At the PBEsol ΔSCF on r²SCAN+rVV10 geometries level, an N atom (in C11H25HfN3; bonded to H, 2 C and Hf; donating an H bond to O; N-C 1.47 to 1.48 Å, N-Hf 2.31 Å) of reacted HfCp(NMe2)3 (turned into C11H25HfN3 (with H2 from the slab, on O)) on SiO2(0001) (α-quartz, 9.7 geminal silanols/nm²) (adsorption density 0.70 nm⁻²) (remark: not checked against measurements; other products may be lower) shows a N 1s core-level shift (CLS) from the N site with 2 C and one Hf as bonded neighbors in gas-phase Hf(C5H5)(NMe2)3 of 2.49 eV.
According to HSE06 ΔSCF on r²SCAN geometries, the Si_N-Al_Si associate in beta-Si3N4 in P63/m (charge +2, on the N site with 3 Si at 1.73 Å, atom: N with 2 Si at 1.72 to 1.73 Å and 1 Al at 1.81 Å, 1.8 Å from the defect) (remark: such values missed their lab check) has a nitrogen 1s core-electron binding energy minus its value at the same site in the defect-free lattice of 0.60 eV and a ΔEB(N 1s) relative to the perfect-crystal N site average of 0.70 eV.
According to PBEsol ΔSCF on r²SCAN+rVV10 geometries, an N atom (bonded to 2 C and Mo, and to Ru of the surface; one of 2 alike) of intact adsorbed Mo(NMe2)4 on Ru(0001) with a quarter monolayer of atomic oxygen adsorbed at hcp hollows in a (2×2) arrangement (adsorption density 0.99 nm⁻²) (remark: not checked against measurements; partly dissociated, with a bond stretched by over 18%) has a core-level N 1s binding-energy shift (relative to N bonded to 2 C and Mo in gaseous Mo(NMe2)4, after adding the adsorbate-free surface's work function) of 0.10 eV.
At the HSE06 ΔSCF on r²SCAN+rVV10 geometries level, an N atom (in C2H6N; bonded to 2 C, and to Hf of the surface) of the adsorbed product of the step Hf(NMe2)4 → Hf(NMe2)3* + NMe2* on clean m-HfO2(-111) (adsorption density 0.76 nm⁻²) (remark: not checked against measurements; the product may have lower forms) shows a shift of the nitrogen 1s binding energy from that of nitrogen bonded to 2 C and one Hf in tetrakis(dimethylamino)hafnium vapour of -0.93 eV.